Computed values

The reaction C2H5* + H* → C2H6(g) (recombinative desorption) at two bonded surface atoms (Al-C2H5 and N-H) on otherwise clean AlN(10-10) (1.23 nm² cell) was studied in HSE06-D3(BJ)//r²SCAN+rVV10 (remark: r2SCAN+rVV10 missed its lab check on barriers), where its activation barrier equals 1.93 eV and its reverse barrier (from the adsorbed products) equals 0.77 eV.

Within r²SCAN+rVV10, the etch step (*Si)3SiCl + H2O(g) → (*Si)2SiCl(OH) + *SiH (H2O breaking the Si-Si back bond) on Si(111) surface with each topmost Si atom bonded to one H atom (simulation box with 1.15 nm² in-plane area) (remark: this method missed its lab check on barriers) is found to have an activation barrier (from the adsorbed state) of 1.97 eV, a transition-state energy (relative to the separated reactants) of 1.81 eV and a reverse barrier of 1.75 eV.

Within rev-vdW-DF2//r²SCAN+rVV10, the etch step (*O)SiF3 + CHF3(g) → *OCHF2 + SiF4(g) (CHF3 breaking the last Si-O back bond; once the site has reacted with 2 HF) on α-cristobalite SiO$_2$(101) slab terminated by 4.9 single Si–OH groups per nm² of surface (simulation box with 1.63 nm² in-plane area) (remark: r2SCAN+rVV10 missed its lab check on barriers) is found to have an activation barrier (from the adsorbed state) of 2.51 eV, a transition-state energy (relative to the separated reactants) of 2.19 eV, a reverse barrier (from the adsorbed products) of 2.63 eV and an overall barrier (largest rise from any state to a later one, desorption included) of 2.51 eV.

The reaction MoO2Cl* + H2 → (MoO2Cl·H2)* (with its H-H bond parted) on hydroxylated monoclinic ZrO2(-111), with 4.5 bridging OH per nm², carrying the product of O-H* + MoO2Cl2 → O-MoO2Cl* + HCl (1.33 nm² of surface per supercell) was studied in optB88-vdW//r²SCAN+rVV10 (remark: not checked against measurements; the precursor's own reaction is doubtful), where its activation barrier (from the adsorbed state) equals 1.92 eV and its transition-state energy (relative to the separated reactants) equals 1.74 eV.

Within HSE06-D3(BJ)//r²SCAN+rVV10, the etch step (*Ge)2(*GeH)GeH + H2(g) → (*Ge)2GeH2 + *GeH2 (H2 breaking the Ge-Ge dimer bond) on H-terminated Ge(100)-(2×1) (one H per dimer atom) (simulation box with 1.28 nm² in-plane area) (remark: r2SCAN+rVV10 missed its lab check on barriers) is found to have an activation barrier (from the adsorbed state) of 2.07 eV, a transition-state energy (relative to the separated reactants) of 2.03 eV and a reverse barrier of 2.08 eV.

Within r²SCAN+rVV10, the reaction BuCHCH2 → C6H11* + H* (by C-H scission; BuCHCH2 = 1-hexene) on clean Mo(110) (1.12 nm² of surface per supercell) (remark: this method missed its lab check on barriers) is found to have an activation barrier (from the adsorbed state) of 0.44 eV and a transition-state energy (relative to the separated reactants) of -1.86 eV.

Within r²SCAN+rVV10, the reaction Al(CH3)3(g) → Al(CH3)2* + CH3* (dissociative adsorption) at two neighbouring atoms of a step's edge (bare C and bare C) on otherwise H-passivated 4H-SiC(0001) surface with bilayer-high steps (slab model with a 2.62 nm² lateral cell) (remark: this method missed its lab check on barriers; a barrierless path may exist; a lower path may exist; a spin crossing wasn't calculated; its electronic state is in doubt) is found to have an activation barrier (from the adsorbed state) of 1.16 eV, a transition-state energy (relative to the separated reactants) of 0.67 eV, a reverse barrier of 3.84 eV and an overall barrier (largest rise from any state to a later one) of 1.16 eV.

Within rev-vdW-DF2//r²SCAN+rVV10, the reaction H* + H* → H2(g) (recombinative desorption) at the two atoms of the upper terrace's last dimer (Si-H and Ge-H) on rebonded SB-stepped Si(001)-2×1 surface (otherwise bare) (slab model with a 4.73 nm² lateral cell) (remark: r2SCAN+rVV10 missed its lab check on barriers; the steps were kept buckled, though a level form with spins is lower in some methods) is found to have an activation barrier of 1.94 eV.